{"formula": "elemental fluorine", "sg": "R3̄m", "xc": "HSE06+D3", "remark": "doubtful: two programs disagree under rVV10", "calculated band gap [eV]": 6.1}
{"formula": "KSnFI₂", "sg": "P2₁/m", "xc": "DD-RSH-CAM", "calculated band gap [eV]": 3.8}
{"formula": "Ta₃Fe₃Ni₃Al₂Ga", "sg": "Imm2", "xc": "DFT-PBEsol", "calculated band gap [eV]": 0.0}
{"formula": "PdNiAgIn₂ intermetallic", "sg": "P3m1", "case": "at 12 GPa", "xc": "DFT-HSE06", "calculated band gap [eV]": 0.0}
{"formula": "Pb₅SnS₄Se₂", "sg": "P3̄m1", "xc": "LDA (VWN)", "remark": "doubtful: the gap is so narrow that the bands may be crossed or inverted", "calculated band gap [eV]": 0.1}
{"formula": "Sn3Si7", "sg": "I-4m2", "case": "-1.5% biaxial strain in the (001) plane, other dimensions held", "xc": "DFT-HSE06", "calculated band gap [eV]": 0.0}
{"formula": "Ca2PtAu", "sg": "Fm-3m", "xc": "DFT-HSE06", "calculated band gap [eV]": 0.0}
{"formula": "GeBiTe₃", "sg": "P3̄1m", "xc": "Hartree-Fock+SOC", "calculated band gap [eV]": 4.1}
{"formula": "Cu₂CdZnO₄ (copper cadmium zinc oxide)", "sg": "I4̄2m", "xc": "DFT-HSE06", "calculated band gap [eV]": 0.0}
{"formula": "CaReF₆ (calcium rhenium fluoride)", "sg": "R3̄", "case": "-2% biaxial strain in the (11-20) plane", "xc": "DFT-PBEsol", "calculated band gap [eV]": 1.6}
{"formula": "Y₂AlInO₆ (yttrium aluminum indium oxide)", "sg": "Cm", "case": "-1% biaxial strain in the (100) plane", "xc": "N12-SX", "calculated band gap [eV]": 4.7}
{"formula": "NaGaTe₂ (sodium gallium telluride)", "sg": "P4̄m2", "xc": "DFT-HSE06", "calculated band gap [eV]": 1.1}
{"formula": "HgZn₇S₆Te₂", "sg": "P3m1", "case": "+3% biaxial strain in the (0001) plane", "xc": "EV93", "calculated band gap [eV]": 0.7}
{"formula": "Fe₂CoSi (iron cobalt silicide)", "sg": "I4̄m2", "xc": "DFT-HSE06", "calculated band gap [eV]": 0.0}
{"formula": "KNaAu2Se2", "sg": "Amm2", "xc": "QSGW", "calculated band gap [eV]": 3.4}
{"formula": "Cd2Zn3SeTe4", "sg": "R3m", "xc": "HISS", "calculated band gap [eV]": 1.7}
{"formula": "CdPt3O6", "sg": "Cmmm", "xc": "MN15", "calculated band gap [eV]": 3.1}
{"formula": "Mg₂Al₅In intermetallic", "sg": "C222", "xc": "DFT-HSE06", "calculated band gap [eV]": 0.0}
{"formula": "CaMg₂P₂O₈", "sg": "R3̄", "xc": "MGGAC", "calculated band gap [eV]": 6.9}
{"formula": "NbWRu6Si4", "sg": "I4/mmm", "case": "at 2 GPa", "xc": "HISS", "calculated band gap [eV]": 0.0}
{"formula": "ScInS₂ (scandium indium sulfide)", "sg": "P6₃/mmc", "case": "-4.5% biaxial strain in the (0001) plane", "xc": "DFT (LDA)", "calculated band gap [eV]": 0.3}
{"formula": "Cd₃ZnS₂Te₂", "sg": "P3m1", "case": "at 4.5 GPa", "xc": "DFT-r2SCAN", "calculated band gap [eV]": 0.6}
{"formula": "ZnCrF₆ (zinc chromium fluoride)", "sg": "R3̄", "xc": "DFT-HSE06", "calculated band gap [eV]": 3.2}
{"formula": "hafnium orthosilicate", "sg": "P6₃mc", "xc": "DD-RSH-CAM", "calculated band gap [eV]": 9.4, "experiment": "HfSiO4 (amorphous): band gap 6.0 eV"}